When Mg on Al's site next to N on O's site in rhombohedral LaAlO3 (space group R-3c) is calculated with HSE06 (remark: Mg_Al–N_O(0) is lower with its parts further apart), the metastable acceptor ionization energy (0/-1) is 1.61 eV and the metastable trap depth Ec − Et (0/-1) is 3.85 eV.